Computed values

compound & space group & theory & result \\
\hline
BeGa$_{23}$Nb$_5$PO$_{48}$ & #8 & DFT (r2SCAN) & energy separation between the highest and second-highest valence bands at the VBM k-point 0.67 eV; minimum splitting between the top two valence bands near the VBM 0.63 eV; magnitude of the exchange splitting of the valence band edge 0.46 eV \\
Be$_2$Si$_3$CN$_4$ & #4 & a calculation of effective masses (r2SCAN on HSE06's structure, without spin-orbit coupling) & energy separation between the highest and second-highest valence bands at the VBM k-point 0.20 eV \\
Li2GaBS4 & Pc & a calculation of effective masses (r2SCAN on HSE06's structure, without spin-orbit coupling) & energy separation between the highest and second-highest valence bands at the VBM k-point 0.04 eV \\
SnGe2O6 & P42/mnm & a calculation of effective masses (r2SCAN on HSE06's structure, without spin-orbit coupling) & energy separation between the highest and second-highest valence bands at the VBM k-point 0.80 eV \\
Bi$_2$GeO$_5$ & #36 & a calculation of effective masses (r2SCAN on HSE06's structure, without spin-orbit coupling) & energy separation between the highest and second-highest valence bands at the VBM k-point 0.50 eV \\